First-principles data

Compound & Space group & Functional & Result \\
\hline
CeLi$_2$K$_2$O$_4$ & C2/m, monoclinic & r2SCAN shifted to the HSE06 gap & absorption threshold for vertical transitions at α = 1 μm⁻¹ 4.49 eV; calculated absorption threshold measured from the band-gap energy 0.18 eV; absorption threshold for vertical transitions at α = 10 μm⁻¹ 4.75 eV; direct-transition absorption coefficient α(589 nm) 0.00 per μm; limiting efficiency of a 0.5-micrometre-thick solar cell based on the direct absorption spectrum 0.0 % \\
Pb$_3$Ag$_2$Br$_8$ & C2/m, monoclinic & r2SCAN+rVV10 & m*$_h$,b 1.3 m0; hole mass 12° off the ab-plane normal 1.8 m0; valence-band hole effective mass at an angle of 12° to a 2.5 m0 \\
Cr$_4$Mn$_3$AcO$_{12}$ & Im$\bar{3}$, cubic & HSE & max abs(m) in Mn atomic spheres 3.38 Bohr magnetons; max abs(m) in Cr atomic spheres 2.42 Bohr magnetons \\
Fr3Rb2IO6 & C2/m & HSE & calculated band gap 2.9 eV \\
potassium chromite & P6$_3$/mmc, hexagonal & r2SCAN+U & modulus of the chromium nuclear quadrupole coupling e²Qq/h 4.73 MHz; highest Cr NQR frequency 2.37 MHz; zz component of the O electric-field-gradient tensor in its principal axis system -2.32 ×10²¹ V/m²; asymmetry parameter η of the O EFG tensor 0.05; modulus of the oxygen nuclear quadrupole coupling e²Qq/h 1.43 MHz; highest O NQR frequency 0.430 MHz \\
C$_9$H$_{15}$N$_9$OZn & Cc, monoclinic & r2SCAN+rVV10 & C11 31.8 GPa; C12 18.3 GPa; C13 20.1 GPa; C22 29.1 GPa; C23 20.8 GPa; C33 30.9 GPa \\
Rh$_2$YGe$_2$ & I4/mmm, tetragonal & r²SCAN & n(Ge 4p) per atom summed over filled states 2.8; E$_F$-referenced center of mass of the occupied Ge 4p partial DOS -4.01 eV \\
Au$_{12}$Pt$_5$Ba$_2$ & R$\bar{3}$m, rhombohedral & r²SCAN & volume-normalized absorption cross section of a small nanosphere in water (400–700 nm) 17 μm²/μm³; volume-normalized absorption cross section of a small nanosphere in water (700–1350 nm) 5.9 μm²/μm³ \\